Q: What does DFT-r2SCAN give for an O atom (bonded to 2 Ga and 1 Zn; 2.88 Å from the defect) at an O vacancy (charge +2; the missing O was bonded to 1 In, 1 Ga and 1 Zn; nearest metals Zn at 2.2 Å, Ga at 2.5 Å, In at 2.7 Å, Ga at 3.2 Å and In at 3.4 Å) in amorphous InGaZnO4 (cooled at 3 K/ps) (remark: not checked against measurements; a learned potential made the glass; without the cell's charged background, about 0.2 eV higher per unit of positive charge; with the core hole its sign may differ)?
A: The initial-state O 1s core-level binding energy shift relative to the O average in the defect-free film is 0.71 eV and the initial-state O 1s core-level binding energy shift relative to the same atom in the defect-free structure is 0.60 eV.